Computed values

We ran r2SCAN+rVV10 on the (010) face of C₁₀H₁₂CdN₄O₄ (P1̄, no. 2) (outermost layer H, subsurface C, 2 H and C) and found that its tensile surface stress averaged over directions is 0.1 N/m.

We ran r2SCAN with HSE06 band edges on a native titanium interstitial in TiPdO₄ (I4₁md, no. 109) (remark: further charges may be stable) and found that its transition level above valence band (+4/+2) is 1.42 eV and its transition level below conduction band (+4/+2) is 0.74 eV.

When a chemically disordered alloy of Zn₀.₈₇₅Mg₀.₁₂₅V₂O₄ (I4₁/a, no. 88) is calculated with r2SCAN+U, the mean sizes of spin moments in atomic spheres (V) is 1.50 μB.

When the (100) face of AgYSe₂ (P4̄2₁m, no. 113) (outermost layer Se, subsurface YAg) is calculated with DFT-r2SCAN, the surface energy is 0.56 J/m².

When the (10-1) surface of Cs3AlP2 (P21/c) (ending in Cs over Cs and 2 Cs, from the bulk band edges) is calculated with DFT-HSE06, the ionization potential is 2.09 eV.

We ran r2SCAN with HSE06 band edges on antisite oxygen on the fluorine sublattice in KBOF₂ (P2₁/c, no. 14) (on the 4e position, fractional coordinates 0.42, 0.17, 0.68) (remark: further charges may be stable) and found that its transition level above valence band (+1/0) is 0.78 eV, its transition level below conduction band (+1/0) is 7.33 eV, its transition level above valence band (0/-1) is 3.23 eV and its transition level below conduction band (0/-1) is 4.88 eV.

When a native lead interstitial in aragonite-type PbCO₃ (defect formation energy minimized over growth conditions) is calculated with r2SCAN with HSE06 band edges (remark: further charges may be stable), the formation energy with Fermi level in mid gap is 1.96 eV.

We ran DFT-r2SCAN on a complex of germanium substituting for zirconium and a zirconium vacancy defect in baddeleyite (ZrO₂) (remark: Ge_Zr–v_Zr(-4) may not be converged; Ge_Zr–v_Zr(-6) may not be converged) and found that its transition level above valence band (-4/-6) is 3.63 eV.